DFT results

Au$_{6}$TiZr (space group C2/m, monoclinic) by r2SCAN → mean Bader charge (Zr) 1.88 e, mean Bader charge (Ti) 1.57 e, mean Bader charge (Au) -0.57 e
Ni$_{9}$Pt$_{2}$Rh (space group P4/mmm, tetragonal) by r2SCAN → mean Bader charge (Ni) 0.19 e, mean Bader charge (Rh) -0.32 e, mean Bader charge (Pt) -0.70 e
Bi$_{6}$Ti$_{6}$Zr (space group P6/mmm, hexagonal) by r2SCAN → mean Bader charge (Zr) 1.27 e, mean Bader charge (Ti) 0.85 e, mean Bader charge (Bi) -1.06 e
CoPd$_{2}$Sc$_{3}$ (space group P4/mmm, tetragonal) by r2SCAN → mean Bader charge (Sc) 1.53 e, mean Bader charge (Co) -1.50 e, mean Bader charge (Pd) -1.55 e
VCoGa (space group P63/mmc) by r2SCAN → mean Bader charge (V) 0.86 e, mean Bader charge (Co) -0.62 e, mean Bader charge (Ga) -0.24 e
BiGa$_{2}$MgO$_{6}$ (space group C2/c, monoclinic) by r2SCAN → mean Bader charge (Bi) 2.18 e, mean Bader charge (Mg) 1.77 e, mean Bader charge (Ga) 1.93 e, mean Bader charge (O) -1.30 e
GeHgS$_{4}$Sr (space group Ama2, orthorhombic) by r²SCAN+rVV10 → mean Bader charge (Sr) 1.58 e, mean Bader charge (Hg) 0.61 e, mean Bader charge (Ge) 1.44 e, mean Bader charge (S) -0.91 e
NbO$_{6}$Ra$_{2}$Sc (space group Fm-3m, cubic) by r2SCAN → mean Bader charge (Ra) 1.61 e, mean Bader charge (Sc) 2.10 e, mean Bader charge (Nb) 2.82 e, mean Bader charge (O) -1.36 e
B$_{10}$Cs$_{2}$Na$_{2}$O$_{17}$ (space group C2/c, monoclinic) by r2SCAN → mean Bader charge (Cs) 0.90 e, mean Bader charge (Na) 0.90 e, mean Bader charge (B) 2.43 e, mean Bader charge (O) -1.64 e
MoNi2Pd6 (space group C2/m) by r2SCAN → mean Bader charge (Mo) 0.85 e, mean Bader charge (Ni) 0.08 e, mean Bader charge (Pd) -0.17 e
Na$_{2}$O$_{8}$Ti$_{3}$Zn (space group R3m, rhombohedral) by r2SCAN → mean Bader charge (Na) 0.89 e, mean Bader charge (Zn) 1.31 e, mean Bader charge (Ti) 2.32 e, mean Bader charge (O) -1.26 e
Mg8InGa2 (space group P-1) by r2SCAN → mean Bader charge (Mg) 1.04 e, mean Bader charge (In) -2.62 e, mean Bader charge (Ga) -2.86 e
CrSO4 (space group Cmcm) by r²SCAN+U → mean Bader charge (Cr) 1.61 e, mean Bader charge (S) 4.10 e, mean Bader charge (O) -1.43 e
Ag$_{3}$Ga$_{2}$Zn$_{8}$ (space group R-3m, rhombohedral) by r2SCAN → mean Bader charge (Ag) -0.16 e, mean Bader charge (Zn) 0.06 e, mean Bader charge (Ga) 0.00 e
CoCu$_{2}$Sc$_{8}$ (space group C2/m, monoclinic) by r2SCAN → mean Bader charge (Sc) 1.18 e, mean Bader charge (Co) -3.54 e, mean Bader charge (Cu) -2.94 e
Nb$_{3}$Pd$_{2}$Ru$_{3}$ (space group Pmmm, orthorhombic) by r2SCAN → mean Bader charge (Nb) 1.16 e, mean Bader charge (Ru) -0.58 e, mean Bader charge (Pd) -0.87 e